Computed values

formula	case	functional	remark	result
interstitial P at the Σ9 (114)[1-10] symmetric tilt grain boundary in bcc W	one P atom per 0.21 nm² of boundary, pulled along its normal at 0 K with the lateral lattice held, 34-site bicrystal 4.5 Å across at its narrowest with boundaries 13 Å apart, strain counted from the clean bicrystal's length, tension positive	r2SCAN	not fully relaxed	normal stress σ at a strain of 15% 17.3 GPa
bare Cu(111) surface versus an amorphous Si3N4 surface with 4.3 NH2 per nm² and 4.3 NH per nm²	initial uptake of tetrakis(tert-butoxo)hafnium after the inhibitor butanethiol (100 Pa; a layer with a one-molecule gap in each cell wherever it stays), precursor pressure of 10 Pa	transition-state theory on rev-vdW-DF2//r²SCAN+rVV10 (no better than guessing on published processes)	this method missed its lab check on sticking probabilities; first steps on ideal surfaces, not a film's selectivity; one patch of a glass that a learned potential made; the slab has a lower form; this approach missed its lab check on selectivity; uptake on Cu(111) may be too high	log10 of the Cu(111)/Si3N4 uptake rate ratio at 150 °C -27.9; log10 of the Cu(111)/Si3N4 uptake rate ratio at 250 °C -22.3
amorphous WO3 slab with a surface OH density of 4.1 per nm², modeling the native oxide on tungsten	inhibitor layer of acetic acid (bound by AcOH + OH* → C2H3O2* + H2O), A = 1.46 nm² per cell	rev-vdW-DF2//r²SCAN+rVV10	r2SCAN+rVV10 missed its lab check on layers' densities and losses; one patch of a glass that a learned potential made	reaction energy per newly adsorbed molecule as the surface density rises from 0 to 0.7 molecules/nm² -0.17 eV; reaction energy per newly adsorbed molecule as the surface density rises from 0.7 to 1.4 molecules/nm² 0.09 eV; reaction energy per newly adsorbed molecule as the surface density rises from 1.4 to 2 molecules/nm² 0.06 eV; reaction energy per newly adsorbed molecule as the surface density rises from 2 to 2.7 molecules/nm² 0.18 eV
disordered RuO2 layer on Ru(0001), with 3.8 OH per nm² (a model of ruthenium's native oxide)	reaction SiMe2(NMe2)2 → SiC6H18N2(H)* (in which the surface's O-H bond parts, with what it took from the surface in brackets; SiMe2(NMe2)2 = bis(dimethylamino)dimethylsilane), A = 1.57 nm² per cell	rev-vdW-DF2//r²SCAN+rVV10	not checked against measurements; its electronic state is in doubt; one patch of a glass that a learned potential made	final-state energy with products adsorbed, relative to reactants at infinite separation -1.46 eV
sp²-bonded a-BN	reaction B-N + NH3 → B-NH2 + H-N of one molecule with one B-N bond, a single typical 1.47 Å bond between the attacked B (bound to 3 N) and the leaving N (bound to 3 B, angles to the bond 110° and 122°)	r²SCAN+rVV10	the glass is a bond-switching model	computed HOMO–LUMO gap at Γ of the initial molecule-free cell 2.60 eV; computed Γ-point electronic gap of the cell in the initial state (molecule in place, not yet reacted) 2.52 eV
zinc-blende silicon carbide	C-site In, charge state +2, 3 unpaired electrons, free-carrier scattering neglected, defect concentration 1 × 10²⁰ cm⁻³	HSE06 (partly with r²SCAN force constants) + T-matrix and Boltzmann transport	the same calculation in r2SCAN missed its lab check on dopants that give free carriers; the defect's scattering is probably a little low; leaves out scattering by the defect's spin or reorientation; may not be converged in the phonon mesh; from a small supercell, whose images affect the defect strongly	suppression of the phonon thermal conductivity at 300 K 66 %; added lattice thermal resistivity Δ(1/κ_L) at 300 K 3.7 m K/kW
amorphous Ta2O5 film surface with an areal OH density of 4.7/nm²	reaction O-H* + Ru(EtCp)2 → O-Ru(EtCp)* + EtCpH (Ru(EtCp)2 = bis(ethylcyclopentadienyl)ruthenium), A = 1.27 nm² per cell	HSE06-D3(BJ)//r²SCAN+rVV10	not checked against measurements; one patch of a glass that a learned potential made; the slab has a lower form	final-state energy with products adsorbed, relative to reactants at infinite separation -0.05 eV; reaction energy between isolated reactants and isolated products 0.83 eV; E_des of the gaseous product 0.88 eV
neutral hydrolysis of the SiH2-Si backbond in water on an edge of the H-capped Si10 cage model of Si(100)	direct pathway with no adduct intermediate, in pure water, 3 extra water molecules treated explicitly	PBE0-D3(BJ)/SMD//B3LYP-D4	this method missed its lab check; no saddle was found, so a constrained structure stands in for it	Gibbs energy of the first transition state relative to the separated reactants (Si-O forms, Si-Si breaks and 2 H transfers, 25 °C) 126.8 kJ/mol